Simulation summary

crystal & symmetry & system & functional & remark & result \\
\hline
dissociative electron attachment to gas-phase POI$_{2}$ yielding POI⁻ + I & - & - & B2GP-PLYP-D3(BJ)//ωB97X-D3(BJ) & not checked against measurements & thermochemical threshold energy at 0 K -1.11 eV \\
perovskite-phase SrTiO$_{3}$ with 1 yttrium substituted for titanium and 1 hydrogen interstitial for every 4 formula units & - & minimum-energy configuration among those sampled, fully optimized, P1 symmetry, a ≤ b ≤ c in pseudocubic notation, monodomain, clamped-cell response at 0 K & DFT-LDA & the same calculation in r2SCAN+rVV10 missed its lab check; the cell is polar, so this may be a frozen ferroelectric's response; omits the quantum motion that keeps real SrTiO3 non-polar & lowest principal static permittivity 23.3; middle principal static permittivity 72.7; highest principal static permittivity 98.1 \\
amorphous Al$_{2}$O$_{3}$ sandwiched between Mo(110) electrodes with 6.2 additional O atoms/nm² & - & Mo atom (bonded to 1 O at 2.21 Å, 8 Mo at 2.53 to 3.30 Å and 1 Al at 2.78 Å; 2.0 Å from the defect's centre; in the electrode's outer plane) at an O vacancy (1.2 Å outside the electrode's outer plane) in a stack & PBEsol ΔSCF on r2SCAN geometries & atoms' shifts narrowly missed their lab check; one small model of the interface; the stack has a lower, rebuilt form & core-level Mo 3d5/2 binding energy (from the Fermi level, calibrated to one measured line) 227.98 eV; core-level Mo 3d binding-energy shift (relative to the mean line inside the electrode without the defect) -0.14 eV; initial-state part of the Mo 3d shift (relative to the mean line inside the electrode without the defect) -0.11 eV; final-state (screening) part of the Mo 3d shift (relative to the mean line inside the electrode without the defect) -0.03 eV \\
N on O's site in amorphous In-Ga oxide (In:Ga = 1:2) & - & at an O site originally bonded to Ga at 1.90 Å, Ga at 1.90 Å, Ga at 1.97 Å, In at 2.54 Å & DD-PBE0 & a learned potential made the glass; not checked against measurements, and a related check on crystals missed; one site in one model & reaction energy of filling the O vacancy (negative if favourable) (from ½N2, charge 0 when empty and -1 when filled, Fermi level at the conduction band minimum) -2.19 eV; reaction energy of filling the O vacancy (negative if favourable) (from ½N2, charge +2 when empty and -1 when filled, Fermi level at the conduction band minimum) -3.07 eV \\
(11$\bar{2}$5)[1$\bar{1}$00] STGB in hcp Ti & - & - & r2SCAN meta-GGA & not checked against measurements; r2SCAN puts another bulk phase lower; a lower structure may exist; may depend on the cell's size; the boundary is a wide layer & work of separation to the crystal's plain, relaxed faces 3.67 J/m² \\
added fluorine atom in amorphous TiSi & - & in one cell, at the highest saddle of the easiest endless path, with nearby atoms Si 1.93, Ti 2.13, Ti 2.37, Ti 2.54 Å away, without zero-point energy & RPBE on rescaled r2SCAN geometries & not checked against measurements; for H in metallic glasses such barriers are mostly above the measured ones; a learned potential made the glass & activation energy of permeation (per atom, from F2 gas) -0.92 eV \\
the gas-phase reaction CaCp2 + H2O → CaCp(OH) + CpH & - & - & transition-state theory on PBE0-D3(BJ) & not checked against measurements; the saddle lies below the separated products; the barrier from the reactants' complex may be much higher & log10 of the rate per molecule in s⁻¹ under 100 Pa of the co-reactant (200 °C) 0.7; log10 of the rate per molecule in s⁻¹ under 100 Pa of the co-reactant (300 °C) 1.5; log10 of the rate per molecule in s⁻¹ under 100 Pa of the co-reactant (400 °C) 1.8 \\
slab model of the orthorhombic Pca21 ZrO$_{2}$ (111) surface (free-standing, 3 cation layers) & - & polarization along c, H$_{2}$O adsorbed on both sides, 4 per side per 46 Å² surface cell & one-shot HSE06 on r2SCAN+rVV10 orbitals and geometries & not checked against measurements; some molecules are loosely bound and turn easily; sensitive to the arrangement of H; the k-mesh can miss a band edge & ionisation energy (polarization's positive face) 6.05 eV; ionisation energy (polarization's negative face) 6.55 eV; electron affinity (polarization's positive face) 0.84 eV; electron affinity (polarization's negative face) 1.34 eV; theoretical band gap (counting any surface states) 5.21 eV \\
gaseous AlCpH⁻ & - & rearranged, anion of: (cyclopentadienyl)hydridoaluminium & ωB97M-V//ωB97X-D3(BJ) & - & ground-state spin multiplicity 1 \\
substitutional F at the O site in a-InGaZnO with In:Ga:Zn = 5:1:3 & - & - & r2SCAN meta-GGA & a learned potential made the glass; not checked against measurements; some sites trap no further electrons; some of its traps are shallow in r2SCAN, and may ionise in a larger cell & standard deviation over sites of the transition level (+1/-1) 0.29 eV \\
reaction Ti(CH3CH(CH3)O)4* + H* → Ti(CH3CH(CH3)O)3* + CH3CH(CH3)OH* on Si-terminated C54-TiSi2(111) & - & - & harmonic transition-state theory on r2SCAN+rVV10//rev-vdW-DF2 & the same calculation in rev-vdW-DF2 missed its lab check on barriers; the saddle is only one stage's, and another may be higher; DFT didn't follow the whole path & log10 of the forward rate constant in s⁻¹ (200 °C, per site at unit coverages) -5.5; log10 of the forward rate constant in s⁻¹ (300 °C, per site at unit coverages) -2.1; log10 of the forward rate constant in s⁻¹ (400 °C, per site at unit coverages) 0.2; log10 of the backward rate constant in s⁻¹ (300 °C, per site at unit coverages) 3.5 \\
amorphous 4:2:3 indium-gallium-zinc oxide & - & O atom (bonded to 3 In and 1 Zn at 1.98 to 2.38 Å), pristine, quenched model 4 & HSE06 on r2SCAN geometries & such values missed their lab check; a learned potential made the glass & quadrupole coupling C_Q of ¹⁷O 2.79 MHz \\
amorphous Al$_{2}$O$_{3}$ with 7.2 OH per 100 Å² of surface & - & MoOF4 adsorbed, 1.11 nm² supercell & r2SCAN+rVV10 & one patch of a glass that a learned potential made; the reference surface relaxed to a lower form; the slab has a lower form & shortest distance from the molecule's F to the surface's Al 1.79 Å; shortest distance from the molecule's Mo to the surface's O 1.92 Å; shortest distance from the molecule's O to the surface's H 2.12 Å; elongation of the molecule's most stretched Mo-F bond on adsorption 18 %; net Bader charge of the adsorbed molecule -0.47 e \\
amorphous In-Ga-Zn oxide (In:Ga:Zn = 4:1:1) & - & O atom (bonded to 2 In, 1 Ga and 1 Zn; 3.50 Å from the defect) at interstitial H (charge -1; as a hydroxyl; nearest metals In at 2.3 Å, Zn at 2.4 Å, In at 2.6 Å, In at 2.7 Å and In at 3.4 Å) & r2SCAN meta-GGA & such values missed their lab check; a learned potential made the glass; it may ionize in a larger cell; metals trap two of the electrons, and in HSE06 such forms are almost never as stable as charge +1; includes a lasting rearrangement of the glass & quadrupole coupling C_Q of ¹⁷O -2.75 MHz; field-gradient asymmetry η 0.29 \\
GaP & F-43m & antiphase boundary on (110), after sliding sideways from the ideal structure, under 3% compressive strain along the plane's normal, counting the work against that constant stress, repeated every 28 Å & r2SCAN meta-GGA & not checked against measurements & theoretical band gap narrowing 0.443 eV; valence band edge relative to the perfect crystal's 0.338 eV; conduction band edge relative to the perfect crystal's -0.105 eV \\
amorphous InGaZnO$_{4}$ & - & Zn atom (bonded to 4 O; 3.37 Å from the defect) at an O vacancy holding one H (charge +1; as H on metal; the missing O was bonded to 1 Ga and 2 Zn; nearest metals Zn at 1.9 Å, Zn at 2.1 Å, Ga at 2.1 Å, Zn at 2.8 Å and In at 3.3 Å) & LAK on r2SCAN geometries & such values missed their lab check; a learned potential made the glass; includes a lasting rearrangement of the glass; the sign means little, as η is near 1 & quadrupole coupling C_Q of ⁶⁷Zn 20.9 MHz \\
amorphous 1:3:6 indium-gallium-zinc oxide & - & O atom (bonded to 4 Zn; 3.35 Å from the defect) at an O vacancy holding one H (charge +1; as H on metal; the missing O was bonded to 1 Ga and 3 Zn; nearest metals Zn at 1.8 Å, Zn at 1.9 Å, Zn at 2.3 Å, Ga at 2.8 Å and Zn at 3.3 Å) & r2SCAN meta-GGA & such values missed their lab check; a learned potential made the glass & quadrupole coupling C_Q of ¹⁷O 1.00 MHz; field-gradient asymmetry η 0.17 \\
orthorhombic Hf0.5Zr0.5O2 between W(001) electrodes with 6.0 more O per nm² & - & O atom (bonded to 1 Al at 1.82 Å, 1 W at 2.13 Å and 1 Zr at 2.18 Å; bonded to the added Al; 2.0 Å into the orthorhombic Hf0.5Zr0.5O2 from the electrode's outer plane that the polarization points towards) at Al on Zr's site (3.1 Å into the orthorhombic Hf0.5Zr0.5O2 from the electrode's outer plane that the polarization points towards) in a stack & r2SCAN ΔSCF & atoms' shifts narrowly missed their lab check; one small model of the interface; the stack has a lower, rebuilt form; the shift's zero is unsure by a few tenths of an eV & core-level O 1s binding-energy shift (relative to the mean line 3 to 5.5 Å from the metal in the orthorhombic Hf0.5Zr0.5O2 without the defect) -0.64 eV \\
CuCl$_{2}$(s) & C2/m & etch reaction CuCl2(s) + 2 CO(g) → CuCl2(CO)2(g) & rev-vdW-DF2//r2SCAN+rVV10 & only r2SCAN+rVV10 has a lab check's verdict & overall reaction energy per atom removed 0.55 eV \\
self-trapped holes (a peroxide at charge +2) in amorphous In-Ga-Zn oxide (In:Ga:Zn = 1:3:2) & - & on atoms within a few Å of an O site at the top of the valence band, originally bonded to Ga at 1.91 Å, Zn at 1.94 Å, In at 2.02 Å & HISS & a learned potential made the glass; not checked against measurements, and a related check on crystals missed; one site in one model & transition level below conduction band (+2/0) 2.86 eV; transition level above valence band (+2/0) 0.82 eV \\
Al-terminated CsCl-type RuAl(100) roughened by a half-monolayer strip of its own atoms between two straight steps & - & step-step distance approx. 14.9 Å, in-plane cell area 89 Å² & r2SCAN meta-GGA & not checked against measurements & fraction of reflected electrons that keep their in-plane wavevector 0.47; fraction of electrons reflected into another band 0.17 \\
Ge-substituted InGaZnO$_{4}$ (R3m, 25% of the Ga sublattice, 3.1×10²¹ cm⁻³) & - & layered Ga/Zn ordering, periodically repeated neutral impurities, r2SCAN lattice of the pure host crystal, spin-orbit coupling not included & LAK on r2SCAN geometries & not checked against measurements & band velocity relative to the undoped band's (corrected for the array's band folding, at the Fermi surface) 1; spectral weight kept by the unfolded band (at the Fermi surface) 93 %; share of the band on Ge (at the Fermi surface) 9.6 %; share of the band on the replaced atom before doping (at the Fermi surface) 4.5 % \\
the gas-phase oxidative addition Ir(acac)(CO) + CH3CH2I → Ir(C2H5)(acac)I(CO) & - & acac: acetylacetonate & transition-state theory with Eckart tunneling on PW6B95-D3(BJ)//ωB97X-D3(BJ) & the same calculation in ωB97M-V missed its lab check on rates; overstated, as the saddle lies below the reactants; may be far slower at low pressure; backside and radical paths weren't searched & log10 of the rate constant in cm³ molecule⁻¹ s⁻¹ (100 °C, high-pressure limit) -9.7; log10 of the rate constant in cm³ molecule⁻¹ s⁻¹ (200 °C, high-pressure limit) -9.8; log10 of the rate constant in cm³ molecule⁻¹ s⁻¹ (300 °C, high-pressure limit) -10.5; log10 of the rate constant in cm³ molecule⁻¹ s⁻¹ (400 °C, high-pressure limit) -11.1 \\
α-cristobalite SiO$_{2}$(101) with 4.9 Q³ silanols/nm² & - & O atom (in Cl3GeH2HfO3; bonded to H and Ge; accepting an H bond from O, donating an H bond to O; one of 2 alike) of the adsorbed product of the step Ge-O-H* + HfCl4 → Ge-O-HfCl3* + HCl (earlier: GeCl4 binds at O-H and loses Cl as HCl, then H2O replaces the grafted group's Cl with OH, releasing HCl (three times)), surface coverage 0.61 nm⁻² & PBEsol ΔSCF on r2SCAN+rVV10 geometries & not checked against measurements; the product may have lower forms & core-level O 1s binding-energy shift (relative to O bonded to 2 H in gaseous H2O) -2.04 eV \\